DFT results

optB86b-vdW run on dwornikite (NiSO4·H2O) finished: heat of formation = -1.19 eV per atom
PBE0 run on CsHoZnTe3 [Cmcm] finished: heat of formation = -1.31 eV per atom
revPBE+D3 run on sodium iodide [Fm-3m, no. 225] finished: heat of formation = -1.34 eV per atom; vs experiment: formation enthalpy -288 kJ/mol (298 K)
DFT (PBEsol) run on Bi2Mo2O9 [P21/c, no. 14] finished: heat of formation = -1.77 eV per atom
B3LYP run on YNiAl [P-62m] finished: heat of formation = -0.72 eV per atom
rev-vdW-DF2 run on Mn15Si26 [I-42d, no. 122] finished: heat of formation = -0.42 eV per atom
r2SCAN+rVV10, corrected for spin-orbit coupling run on monoclinic Sr2CaWO6 finished: heat of formation = -3.11 eV per atom
r2SCAN meta-GGA run on Pb3(B3O7)(NO3) [Pnma] finished: heat of formation = -1.74 eV per atom